| Compound | Case | Method | Remark | Result |
|---|---|---|---|---|
| zirconium tritelluride (101̄) (P2₁/m) on a Pt₆Si₅(001) (P2₁/m) substrate | - | r2SCAN+rVV10 | - | work of separation 1.46 J/m²; shortest distance across 2.72 Å; contact potential -0.56 eV |
| YNi/3C-SiC(001) interface | - | r2SCAN | - | interface energy 1.32 J/m² |
| β-Al0.75Ga1.25O3/β-Al0.75In0.5Ga0.75O3 on β-Ga2O3(−201) | - | a dielectric-dependent hybrid with spin–orbit coupling | - | electron barrier from the first layer into the second -0.359 eV; calculated first layer's gap 5.731 eV; calculated second layer's gap 4.969 eV |
| molybdenum(110)/hafnium nitride (001) | - | r2SCAN+rVV10 | - | work of separation 3.69 J/m²; work of adhesion (at most twice the metal's surface energy) 3.69 J/m²; contact angle 85 degrees; spacing 2.32 Å |
| MgCu₂(110) (Fd3̄m) on a strontium cyanamide (011̄2) (R3̄m) substrate | - | r2SCAN+rVV10 | - | shortest distance across 2.02 Å; interface dipole 1.81 eV |
| La₀.₈Dy₀.₂O₁.₅ in contact with 4H-SiC | - | r2SCAN with hybrid band edges | a learned potential made the glass; 4f levels left out | hole barrier 1.759 eV |
| Sb_Si substitutional impurity at the PdSi(001)∥Si(111) interface | 1.3·10¹⁴ at./cm² | r2SCAN | an idealized interface; this method failed its lab check | electron barrier 0.46 eV; hole barrier 0.32 eV |
| Hf₅Ge₃(101̄0) (P6₃/mcm) on a tantalum nitride (101̄1) (P6̄m2) substrate | - | r2SCAN+rVV10 | - | work of separation 3.75 J/m²; shortest distance across 2.32 Å; contact potential -0.49 eV |
| Bi(0001) on ThO2(111) (fluorite structure) | - | r2SCAN+rVV10 with HSE06 band edges | - | electron barrier 3.00 eV |
| TiAl(101) on LiAlO2(100) (γ-LiAlO2 structure) | - | r2SCAN+rVV10 | - | spacing 2.09 Å |
| ruthenium(0001)/Al₂SiO₅(101) | - | r2SCAN+rVV10 | this method failed a lab check: a work of adhesion's change between two substrates | work of separation 1.15 J/m²; work of adhesion (at most twice the metal's surface energy) 1.15 J/m²; contact angle 130 degrees |
| I41/amd ZrSiO4(110) on Pm-3m RuAl(100) | - | r2SCAN+rVV10 | an idealized interface; this method failed its lab check | inverse interface capacitance with frozen ions -0.6 m²/F; added equivalent oxide thickness with frozen ions -0.2 Å |
| LuPd(110) (Pm3̄m)/InSbS₃(001) (Pnma) | - | r2SCAN+rVV10 with HSE06 band edges | this method failed a lab check: a barrier's change between two metals on one substrate | electron barrier 0.17 eV; hole barrier 1.98 eV |
| gadolinium vanadate (100) (I4₁/amd) on a molybdenum ditelluride (0001) (P6₃/mmc) substrate | - | r2SCAN+rVV10 | - | work of separation 0.38 J/m²; shortest distance across 3.11 Å; interface dipole 0.11 eV |
| hafnium germanate (001) (I4₁/a) on top of ruthenium monosilicide (100) (P2₁3) | - | r2SCAN+rVV10 with HSE06 band edges | - | valence offset (film less substrate) -4.29 eV; conduction offset (film less substrate) 1.25 eV |
| Pca21 ZrO2(100) on P42/mnm MoO2(001) | - | r2SCAN+rVV10 | an idealized interface; this method failed its lab check | inverse interface capacitance with relaxed ions 2.1 m²/F; added equivalent oxide thickness with relaxed ions 0.7 Å |